Simulation summary

Compound	System	Method	Remark	E_sol per Ba (rocksalt BaO → monoclinic HfO2) [eV per Ba]	Size of the change in the vacuum-level discontinuity caused by doping [eV]
free-standing (101) slab of tetragonal (P42/nmc) HfO2 with 6 cation layers	indexed on a 3.6 × 3.6 × 5.2 Å cell, bare, doped with 1 Ba for Hf and 1 O vacancy per 45 Å² cell, dopants in the middle layers	r2SCAN on r2SCAN+rVV10 geometries	not checked against measurements; includes the doped film's leaving its phase	-0.139	0.48